First-principles data

interstitial C near the interface of amorphous HfO2 on amorphous InGaZn4O7, 1.7 Å into the amorphous InGaZn4O7 from interface 2, bonded to 3 O at charge +4, bonded to 2 O + 1 Zn at charge +2, Fermi level at the VBM of amorphous InGaZn4O7, against graphite by HISS (remark: one site in one model; not converged with the cell's size; not checked against measurements) -> defect formation energy in charge state +4 -11.93 eV
V_O near the Al2SiO5/GaN(0001) interface, 3.3 Å into the amorphous Al2SiO5 from interface 1, the Ga face, (0001), of GaN against Al2SiO5, at a site bonded to 2 Al + 1 Si, Fermi level at the VBM of GaN, against O2 molecules by r²SCAN (remark: one site in one model; includes a wider rearrangement of the stack; not converged with the cell's size; a lower structure may be missing; not checked against measurements) -> defect formation energy in charge state +2 1.38 eV
cyclic adsorbate cyclo[CCCH2CH2CCHCH2CH2] on an Ir(100) slab by optB88-vdW//rev-vdW-DF2 (remark: the same calculation in rev-vdW-DF2 missed its lab check) -> ΔE_form (ref. CH4(g) and H2(g)) 5.97 eV
near-interfacial V_Si center in a Si3N4-on-Si(001) stack, on the Si side, 9.3 Å from interface 1, site with 4 Si nearest neighbors, Fermi level at the Si valence band maximum, Si reservoir by HISS (remark: one site in one model; the defect moves or rebonds away from this site; the carrier is trapped on other atoms nearby; not checked against measurements) -> defect formation energy in charge state -2 6.85 eV
SiH3SiH2SiH2(ads) on Si-terminated t-WSi2(112) with preadsorbed Si (9.6 nm⁻²), A = 1.24 nm² by RPBE//rev-vdW-DF2 (remark: the same calculation in rev-vdW-DF2 missed its lab check on clean surfaces; the surface itself rearranges) -> ΔE_form (ref. SiH4(g) and H2(g)) 0.19 eV, weakening of adsorption relative to the clean surface (positive if weaker) 0.42 eV
oxygen vacancy near the HfSiO4/Si(001) interface, 2.9 Å into the amorphous HfSiO4 from interface 2, the lower (001) face of Si against HfSiO4, at a site bonded to 3 Hf, Fermi level at the VBM of Si, against O2 molecules by r²SCAN (remark: one site in one model; includes a wider rearrangement of the stack; not converged with the cell's size; not checked against measurements) -> defect formation energy in charge state 0 5.18 eV
interstitial O near the interface of amorphous Al2O3 on amorphous SiO2, 5.5 Å into the amorphous Al2O3 from interface 2, bonded to 1 O at charge +2, bonded to 2 Al at charge -2, Fermi level at the VBM of amorphous Al2O3, against O2 molecules by HSE06 (remark: one site in one model; the defect moves or rebonds away from this site; its depth differs with its charge; not checked against measurements) -> defect formation energy in charge state -1 3.15 eV
adsorbed SiH2CH3 on Si-terminated Mo3Si(110) carrying 5.9 pre-adsorbed I per nm², A = 1.35 nm² by optB88-vdW//rev-vdW-DF2 (remark: the same calculation in rev-vdW-DF2 missed its lab check on clean surfaces) -> formation energy referenced to gas-phase CH4, SiH4 and H2 0.42 eV, weakening of adsorption relative to the clean surface (positive if weaker) 1.32 eV
P(CH3)2 adsorbed on Al/Cu-terminated θ-CuAl2(101) by RPBE//rev-vdW-DF2 (remark: the same calculation in rev-vdW-DF2 missed its lab check) -> formation energy referenced to gas-phase CH4, PH3 and H2 0.67 eV
O_i defect in amorphous In-Ga-Zn oxide, cation ratio In:Ga:Zn = 2:3:1, where, in charge state 0, a peroxide bond joins an O bound to Ga (2.09 Å) and In (2.26, 2.42 Å) with an O bound to In (2.18, 2.28 Å), EF at the conduction band bottom, referenced to half the energy of O2 by r²SCAN (remark: a learned potential made the glass; not checked against measurements, and a related check on crystals missed; a single hole may be bound too weakly; one site in one model; includes a lasting rearrangement of the glass; a lower form of another sort isn't counted) -> formation energy in charge state -1 0.02 eV
atomic O adsorbed on Ru(10-15) precovered with 1.2 dmpd per nm², 1.69 nm² cell, dmpd: 2,4-dimethylpentadienyl by optB88-vdW//rev-vdW-DF2 (remark: the same calculation in rev-vdW-DF2 missed its lab check on clean surfaces) -> ΔE_form (ref. H2O(g) and H2(g)) -0.86 eV
interstitial O near the interface of amorphous HfO2 on amorphous InGa3Zn2O8, 0.2 Å into the amorphous InGa3Zn2O8 from interface 1, bonded to 1 Hf + 1 O + 1 Zn at charge 0, bonded to 1 Hf + 1 In + 1 Zn at charge -2, Fermi level at the VBM of amorphous InGa3Zn2O8, against O2 molecules by HSE06 (remark: one site in one model; not converged with the cell's size; not checked against measurements) -> defect formation energy in charge state 0 1.03 eV
tmm adsorbed on Al/Ru-terminated RuAl(110), tmm: trimethylenemethane by RPBE//rev-vdW-DF2 (remark: the same calculation in rev-vdW-DF2 missed its lab check) -> ΔE_form (ref. CH4(g) and H2(g)) 4.23 eV
O vacancy near the interface of amorphous Al2O3 on one-layer MoS2, within amorphous Al2O3 at 2.6 Å from interface 2, bonded neighbors of site: 3 Al, EF − EV(monolayer MoS2) = 0, vs. molecular O2 by HSE06+D3(BJ) (remark: one site in one model; not checked against measurements) -> defect formation energy in charge state +1 4.12 eV, defect formation energy in charge state 0 6.17 eV
oxygen interstitial (O_i) in amorphous Ga2O3, site whose q = 0 relaxed structure is a peroxide, Ga–O distances 1.95 and 1.97 Å to one O and 1.91 and 2.03 Å to its partner, n-type limit with EF at the CBM, ½O2 reservoir by r²SCAN (remark: a learned potential made the glass; not checked against measurements, and a related check on crystals missed; one site in one model; includes a lasting rearrangement of the glass) -> formation energy in charge state -2 -2.12 eV
Cl on O's site in amorphous In-Zn oxide (In:Zn = 1:5), at an O site originally bonded to In at 2.04 Å, In at 2.08 Å, In at 2.13 Å, Fermi level at the conduction band minimum, against ½Cl2 and ½O2 by HSE06 (relaxed in HSE06) (remark: a learned potential made the glass; not checked against measurements; one site in one model; the ion has left its site, so it's more like an interstitial near a neutral vacancy) -> formation energy in charge state -1 1.91 eV